First-principles data

Compound & Case & Method & Remark & Result \\
\hline
H/Mo(110) at a coverage of 4.8 atoms/nm² & recoil ejection of Mo from the surface, kick along the outward normal to the Mo atom, which has 10 Mo-Mo and 2 Mo-H bonds to the surface and lies 1.10 Å below the highest atom, 0.84 nm² cell at 0 K & r2SCAN+rVV10 on r2SCAN geometries & the same calculation in r2SCAN missed its lab check on differences between elements' cohesive energies & frozen-atom removal energy (to take neutral Mo far away with every atom frozen) 7.88 eV \\
Si(100)-(2×1), with one H on each dimer atom, then modified (H replaced by Cl: 3.4 per nm²) & recoil ejection of SiCl from the surface, kick along the outward normal to the group SiCl as a whole, which has 3 Si-Si bonds to the surface and whose Si lies 1.96 Å below the highest atom, 1.18 nm² cell at 0 K & PBEsol on r2SCAN geometries & the same calculation in r2SCAN missed its lab check on differences between elements' cohesive energies & frozen-atom removal energy (to take neutral SiCl far away with every atom frozen) 6.25 eV \\
bare MgO(100) & recoil ejection of O from the surface, kick along the outward normal to the O atom, which has 5 O-Mg bonds to the surface and is outermost, 1.41 nm² cell at 0 K & PBEsol on r2SCAN geometries & not checked against measurements & frozen-atom removal energy (to take neutral O far away with every atom frozen) 9.54 eV \\
(111) face of germanium with one hydrogen atom bonded to each outermost atom & recoil ejection of GeH from the surface, center-of-mass impulse on GeH along the outward normal, with its Ge atom 1.55 Å below the highest atom and 3 Ge-Ge bonds to the substrate, cell area 1.25 nm², T = 0 K & HSE06 on r2SCAN geometries & the same calculation in r2SCAN missed its lab check on differences between elements' cohesive energies & frozen-atom removal energy (to take neutral GeH far away with every atom frozen) 5.77 eV \\
β-Si$_3$N$_4$(0001) covered with NH$_2$ (6.0 nm⁻²) and NH (6.0 nm⁻²) & recoil ejection of Si(NH2) from the surface, recoil group: whole Si(NH$_2$), direction: outward normal, Si-N bonds to surface: 3, depth of group's Si below highest atom: 2.27 Å, cell: 1.50 nm², temperature: 0 K & PBEsol on r2SCAN geometries & not checked against measurements & frozen-atom removal energy (to take neutral Si(NH2) far away with every atom frozen) 12.95 eV \\
Cl/Cu(100) at a coverage of 3.9 atoms/nm² & recoil ejection of Cl from the surface, outermost surface Cl, 4-fold coordinated to Cu, kicked straight out along the normal, lateral cell area 1.01 nm², 0 K & r2SCAN+rVV10 on r2SCAN geometries & the same calculation in r2SCAN missed its lab check on differences between elements' cohesive energies & frozen-atom removal energy (to take neutral Cl far away with every atom frozen) 3.69 eV \\
bare α-quartz SiO2(0001), closed by siloxane bridges & recoil ejection of O from the surface, outermost surface O, 2-fold coordinated to Si, kicked straight out along the normal, lateral cell area 1.44 nm², 0 K & r²SCAN & not checked against measurements & frozen-atom removal energy (to take neutral O far away with every atom frozen) 9.03 eV \\
H/Ru(0001) at a coverage of 4.0 atoms/nm² & recoil ejection of H from the surface, outermost surface H, 3-fold coordinated to Ru, kicked straight out along the normal, lateral cell area 0.76 nm², 0 K & r2SCAN+rVV10 on r2SCAN geometries & the same calculation in r2SCAN missed its lab check on differences between elements' cohesive energies & frozen-atom removal energy (to take neutral H far away with every atom frozen) 3.06 eV \\
bare α-Al2O3(1-102) & recoil ejection of Al from the surface, Al atom 0.41 Å below the topmost atom, with 5 Al-O bonds to the surface, recoil along the outward surface normal, 1.22 nm² cell, 0 K & HSE06 on r2SCAN geometries & not checked against measurements & frozen-atom removal energy (to take neutral Al far away with every atom frozen) 16.03 eV \\
monolayer of WSe2 & recoil ejection of Se from the surface, kick along the outward normal to the Se atom, which has 3 Se-W bonds to the surface and is outermost, 1.51 nm² cell at 0 K & PBEsol on r2SCAN geometries & not checked against measurements & frozen-atom removal energy (to take neutral Se far away with every atom frozen) 6.37 eV \\
initially bare monoclinic HfO2(-111), then modified (O replaced by 2 Br: 3.1 per nm²) & recoil ejection of Br from the surface, momentum imparted along the outward normal to the topmost atom, Br, held to the surface by 1 Br-Hf bond, 1.31 nm² surface cell at 0 K & RPBE on r2SCAN geometries & not checked against measurements & frozen-atom removal energy (to take neutral Br far away with every atom frozen) 4.31 eV \\
F/W(110) at a coverage of 3.5 atoms/nm² & recoil ejection of F from the surface, outermost surface F, 2-fold coordinated to W, kicked straight out along the normal, lateral cell area 0.85 nm², 0 K & r²SCAN & this method missed its lab check on differences between elements' cohesive energies & frozen-atom removal energy (to take neutral F far away with every atom frozen) 5.26 eV \\
slab of Si$_{0.5}$Ge$_{0.5}$(100)-(2×1) with one H at each end of every surface dimer & recoil ejection of H from the surface, momentum imparted along the outward normal to the topmost atom, H, held to the surface by 1 H-Ge bond, 1.22 nm² surface cell at 0 K & r²SCAN & not checked against measurements & frozen-atom removal energy (to take neutral H far away with every atom frozen) 3.17 eV \\
initially bare TiN(100), then modified (N replaced by O: 5.6 per nm²) & recoil ejection of O from the surface, kick along the outward normal to the O atom, which has 5 O-Ti bonds to the surface and lies 0.16 Å below the highest atom, 0.71 nm² cell at 0 K & r²SCAN & not checked against measurements & frozen-atom removal energy (to take neutral O far away with every atom frozen) 8.21 eV \\
clean AlN(10$\bar{1}$0) surface & recoil ejection of N from the surface, N atom 0.84 Å below the topmost atom, with 4 N-Al bonds to the surface, recoil along the outward surface normal, 0.93 nm² cell, 0 K & r²SCAN & not checked against measurements & frozen-atom removal energy (to take neutral N far away with every atom frozen) 10.15 eV \\